Simulation summary

Formula  Symmetry  Case  Method  Remark  Result
zinc-blende indium monoarsenide  F-43m  Cd_In, defect charge -1, carrier-phonon scattering not included  PBEsol (partly with r²SCAN force constants) + T-matrix and Boltzmann transport  the same calculation in r2SCAN missed its lab check on dopants that give free carriers; the defect's scattering is probably a little low; the host's gap nearly or wholly closes in this functional  n_defect for a 10% reduction in κL at 300 K 5.4e+19 per cm³
β-Si3N4  P63/m  P on Si's site, charge -3, P relaxed off the site, like an interstitial beside a vacancy, no free-carrier scattering, averaged over directions  PBEsol (partly with r²SCAN force constants) + T-matrix and Boltzmann transport  the same calculation in r2SCAN missed its lab check on dopants that give free carriers; the defect's scattering is probably a little low; may not be converged in the phonon mesh; this method makes the pure crystal's conductivity far too high; a defect's relative effect may be much too large  n_defect for a 10% reduction in κL at 300 K 3.9e+18 per cm³; n_defect for a 50% reduction in κL at 300 K 5.8e+19 per cm³
4H-carborundum  P63mc  Ca_C, 4H polytype, Ca on the hexagonal C site and relaxed off it, q = +3, 1 unpaired electron, carrier scattering excluded, averaged over directions  HSE06 (partly with r²SCAN force constants) + T-matrix and Boltzmann transport  the same calculation in r2SCAN missed its lab check on dopants that give free carriers; the defect's scattering is probably a little low; leaves out scattering by the defect's spin or reorientation; may not be converged in the phonon mesh; rough, as its electronic state depends on the k-points  n_defect for a 10% reduction in κL at 300 K 1.7e+18 per cm³; n_defect for a 50% reduction in κL at 300 K 2.4e+19 per cm³
IGZO (ZnInGaO4)  R3m  Pt_Zn, ordered cell, q = +2, 2 unpaired spins, no phonon-electron scattering, isotropic average  PBEsol (partly with r²SCAN force constants) + T-matrix and Boltzmann transport  the same calculation in r2SCAN missed its lab check on dopants that give free carriers; the defect's scattering is probably a little low; leaves out scattering by the defect's spin or reorientation; the real, disordered material conducts heat much less well  n_defect for a 10% reduction in κL at 300 K 9.8e+18 per cm³; n_defect for a 50% reduction in κL at 300 K 2.2e+20 per cm³
bixbyite In2O3  Ia-3  Ir on In's site, S6-symmetric In site, charge +1, 1 unpaired electron, no free-carrier scattering  r²SCAN + T-matrix and Boltzmann transport  this method missed its lab check on dopants that give free carriers; the defect's scattering is probably a little low; leaves out scattering by the defect's spin or reorientation  n_defect for a 10% reduction in κL at 300 K 1.9e+20 per cm³